First-principles data

Crystal	Space group	Method	K$_{0}$ [GPa]
BaCu$_{2}$In	P6$_{3}$/mmc, #194	PBEsol	50
TaS$_{2}$H	R3m, #160	rev-vdW-DF2	59
W$_{4}$CoCuAl$_{10}$	P4/mmm, #123	HSE06	166
SnHgS2	P-3m1	PET-OMAD-S (machine-learned potential)	26
Co$_{3}$RhNi$_{4}$Cu$_{6}$	Pm, #6	PET-OMat-S (machine-learned potential)	165
BiGaO3	P21/c	SevenNet-0 (machine-learned potential)	48
LaPd$_{4}$Ga	Cmmm, #65	HSE06	126
BaSrCdAs$_{2}$	Cmc2$_{1}$, #36	PET-OMat-S (machine-learned potential)	36